Calculated properties

formula; symmetry; case; functional; remark; surface energy [J/m²]
intermetallic AgIn₅; P4/mmm, #123; (110) face, 6.9 Å slab; HSE06 hybrid DFT; doubtful: it includes the strain energy of another functional's geometry; 0.39
intermetallic V₂MoMn; F4̄3m, #216; (110) face, 10.4 Å slab; HSE06 hybrid DFT; doubtful: it includes the strain energy of another functional's geometry; 3.20
intermetallic WMnFeAl; F4̄3m, #216; (110) face, 6.2 Å slab; MACE-MPA-0 (machine-learned potential); -; 2.28
Ba₄N₂HBr; R3̄m, #166; (112̄0) face, 8.0 Å slab; HSE06 hybrid DFT; -; 0.32
intermetallic HfTiPd₄Al₂; P6̄m2, #187; (112̄0) face, 4.2 Å slab; r2SCAN meta-GGA; -; 1.79
α-caesium perrhenate; -; (001) face, 14.7 Å slab; DFT (PBEsol); -; 0.12
intermetallic CaAu₂AgZn₂; P3̄m1, #164; (101̄0) face, 7.7 Å slab; HSE12s; doubtful: it includes the strain energy of another functional's geometry; 1.04
Sr2ZnAl3; Cm; (010) surface, 9.4 Å film; r2SCAN meta-GGA; -; 0.93
NbReS₂Te₂; Imm2, #44; (110) face, 10.2 Å slab; HSE06 hybrid DFT; doubtful: it includes the strain energy of another functional's geometry; 0.39
Mg2Sn2GeO8; C2/m; (100) surface, 10.0 Å film; HISS; doubtful: it includes the strain energy of another functional's geometry; 0.76
intermetallic Nb₄VGa₃; I4/mcm, #140; (101) face, 6.7 Å slab; r2SCAN meta-GGA; -; 2.31
lanthanum nickel copper oxide La₂NiCuO₆; R3̄, #148; (112̄0) face, 8.2 Å slab; r2SCAN meta-GGA; -; 1.21
LiBiF4; I41/a; (101) surface, 4.8 Å film; SCAN+rVV10; doubtful: it includes the strain energy of another functional's geometry; 0.66
Sc5Ru4Au; P4/mmm; (110) surface, 4.5 Å film; DFT-LDA; doubtful: it includes the strain energy of another functional's geometry; 2.07
intermetallic Nb₆WPt; I4/mmm, #139; (100) face, 11.4 Å slab; HSE06 hybrid DFT; doubtful: it includes the strain energy of another functional's geometry; 2.54
intermetallic Co₃Cu₂; R3̄m, #166; (101̄1) face, 4.3 Å slab; MACE-MPA-0 (machine-learned potential); -; 2.06
barium yttrium molybdenum oxide Ba₂YMoO₆; Fm3̄m, #225; (110) face, 5.9 Å slab; DFT-LDA; doubtful: it includes the strain energy of another functional's geometry; 1.48
CdHgZn2Te4; Cm; (010) surface, 6.6 Å film; DFT (PBEsol); -; 0.24
scandium zinc nitride Sc₃ZnN; R3̄c, #167; (101̄0) face, 3.5 Å slab; r2SCAN+D3(BJ); doubtful: it includes the strain energy of another functional's geometry; 1.84
MnFe2CoNi2; P4mm; (110) surface, 5.2 Å film; DFT (PBEsol); -; 2.90
MgLa2Zn; Fm-3m; (110) surface, 13.4 Å film; r2SCAN meta-GGA; -; 0.79
copper(II) tantalate; Imm2, #44; (100) face, 11.3 Å slab; HSE06 hybrid DFT; -; 0.96
Cd2Zn3S5; Cm; (010) surface, 7.8 Å film; Stillinger-Weber (force field); -; 1.06
rubidium sodium gold antimonide Rb₃Na₂AuSb₂; R3̄m, #166; (112̄0) face, 11.5 Å slab; HSE06 hybrid DFT; doubtful: it includes the strain energy of another functional's geometry; 0.30
intermetallic Ru₆Pt; C2/m, #12; (100) face, 13.3 Å slab; vdW-DF; doubtful: it includes the strain energy of another functional's geometry; 2.46
yttrium orthotantalate; I4₁md, #109; (110) face, 12.2 Å slab; rMS-RPBEl; doubtful: it includes the strain energy of another functional's geometry; 0.57
strontium nickel germanide Sr₂NiGe₂; C2/m, #12; (010) face, 4.3 Å slab; r2SCAN meta-GGA; -; 0.70
Sc2RuPd; P4/mmm; (110) surface, 4.6 Å film; r2SCAN meta-GGA; -; 1.69
intermetallic Nb₆MoCr; I4/mmm, #139; (100) face, 4.5 Å slab; HSE06 hybrid DFT; doubtful: it includes the strain energy of another functional's geometry; 2.53
intermetallic TiW₂Mn; P4/nmm, #129; (100) face, 8.6 Å slab; r2SCAN meta-GGA; doubtful: a missing or small moment may come from starting with too little spin, or none; 3.10
cesium cadmium arsenide CsCdAs; P4/nmm, #129; (100) face, 13.8 Å slab; MS1; doubtful: it includes the strain energy of another functional's geometry; 0.30
intermetallic Nb₂FePd; P4/mmm, #123; (110) face, 6.0 Å slab; HSE06 hybrid DFT; doubtful: it includes the strain energy of another functional's geometry; 2.19